Computed values

According to HSE06 hybrid DFT, substitutional carbon on the sulfur site (CS) in 3R-MoS₂ (space group R3m) (at the 3a Wyckoff position with 3 Mo nearest neighbours, average distance 2.40 Å) has a classical barrier for nonradiative electron capture in the 0 charge state of 0.31 eV.